Simulation summary

Crystal, Space group, Case, Method, Remark, Result
monoclinic ZrO2, P21/c, "La on Zr's site next to Nb on Zr's site, charge +1, spin 1/2, about C1 symmetry, nucleus: O with 2 Zr at 2.06 to 2.11 Å, 1 O at 2.10 Å and 1 La at 2.36 Å, 2.1 Å from the atom with the most spin", DD-PBE0 on HSE06 geometries, "a lower, rearranged state exists", ¹⁷O hyperfine coupling (Axx + Ayy + Azz)/3 -54.6 MHz; ¹⁷O anisotropic HFCC A_aniso (A∥ = A_iso + 2A_aniso) -76.4 MHz; ¹⁷O quadrupole coupling constant -7.54 MHz; spin-up minus spin-down electron count in the atom's Voronoi cell 0.463 electrons
alpha-Al2O3, R-3c, "Zn on Al's site next to Zn on Al's site, charge -1, spin 1/2, about C1 symmetry, nucleus: O with 3 Al at 1.82 to 1.92 Å and 1 Zn at 1.95 Å, 2.65 Å from the atom with the most spin", r2SCAN on HSE06 geometries, "HSE06, which gave the structure, may spread the hole too far; in a test radical the isotropic part was over 25% off the all-electron value", ¹⁷O hyperfine coupling (Axx + Ayy + Azz)/3 -4.14 MHz; ¹⁷O anisotropic HFCC A_aniso (A∥ = A_iso + 2A_aniso) -4.41 MHz
baddeleyite-type HfO2, -, "Mg_{Hf}–Sn_{Hf}, charge -1, spin 1/2, about C1 symmetry, nucleus: O with 2 Hf at 1.97 to 2.06 Å and 1 Mg at 2.01 Å, 2.77 Å from the atom with the most spin", PBEsol on HSE06 geometries, this charge is never the stable one, ¹⁷O hyperfine coupling (Axx + Ayy + Azz)/3 -4.34 MHz; ¹⁷O anisotropic HFCC A_aniso (A∥ = A_iso + 2A_aniso) -7.80 MHz; ¹⁷O quadrupole coupling constant 1.10 MHz; spin-up minus spin-down electron count in the atom's Voronoi cell 0.050 electrons
MgO, Fm-3m, "Fe_{Mg} defect, charge 0, spin 2, about C2h symmetry, nucleus: O with 5 Mg at 2.06 to 2.10 Å and 1 Fe at 2.15 Å, 2.15 Å from the atom with the most spin, mean of 4 alike", DFT-HSE06, -, ¹⁷O hyperfine coupling (Axx + Ayy + Azz)/3 -9.64 MHz; ¹⁷O anisotropic HFCC A_aniso (A∥ = A_iso + 2A_aniso) -1.87 MHz; ¹⁷O quadrupole coupling constant -0.73 MHz; EFG asymmetry parameter η 0.72; spin-up minus spin-down electron count in the atom's Voronoi cell 0.046 electrons; s-orbital spin population in the atom's PAW sphere 0.004 electrons
rutile TiO2, P42/mnm, "Co on Ti's site, charge +2, spin 3/2, about Cs symmetry, nucleus: O with 3 Ti at 1.87 to 2.14 Å, 2.72 Å from the atom with the most spin", DD-PBE0 on HSE06 geometries, "a lower, rearranged state exists", ¹⁷O hyperfine coupling (Axx + Ayy + Azz)/3 -2.86 MHz; ¹⁷O anisotropic HFCC A_aniso (A∥ = A_iso + 2A_aniso) 1.70 MHz; ¹⁷O quadrupole coupling constant -1.81 MHz; spin-up minus spin-down electron count in the atom's Voronoi cell 0.055 electrons
HfZrO4, Pc, "Ta_{Hf}–V_{O}, polar orthorhombic phase, Hf and Zr in alternate (001) planes, charge 0, spin 1/2, on the O site with 2 Hf and 2 Zr at a mean 2.19 Å, about C1 symmetry, nucleus: O with 2 Hf at 2.03 to 2.13 Å and 1 Zr at 2.16 Å, 3.5 Å from the atom with the most spin", r2SCAN on HSE06 geometries, in a test radical the isotropic part was over 25% off the all-electron value, ¹⁷O hyperfine coupling (Axx + Ayy + Azz)/3 -4.65 MHz; ¹⁷O anisotropic HFCC A_aniso (A∥ = A_iso + 2A_aniso) -1.63 MHz
hafnon (HfSiO4), -, "Si_{Hf}–Ti_{Hf}, charge +1, spin 1/2, about C1 symmetry, nucleus: O with 1 Si at 1.64 Å and 2 Hf at 2.14 to 2.24 Å, 2.54 Å from the atom with the most spin", PBEsol on HSE06 geometries, -, ¹⁷O hyperfine coupling (Axx + Ayy + Azz)/3 -11.4 MHz; ¹⁷O anisotropic HFCC A_aniso (A∥ = A_iso + 2A_aniso) -18.1 MHz; spin-up minus spin-down electron count in the atom's Voronoi cell 0.113 electrons
wurtzite ZnO, -, "Cu_{Zn}–Mg_{Zn}, charge 0, spin 1/2, about C1 symmetry, nucleus: O with 1 Cu at 1.89 Å and 3 Zn at 1.99 Å, 1.89 Å from the atom with the most spin", PBEsol on HSE06 geometries, -, ¹⁷O hyperfine coupling (Axx + Ayy + Azz)/3 -29.1 MHz; ¹⁷O anisotropic HFCC A_aniso (A∥ = A_iso + 2A_aniso) -22.6 MHz; ¹⁷O quadrupole coupling constant -2.48 MHz; spin-up minus spin-down electron count in the atom's Voronoi cell 0.139 electrons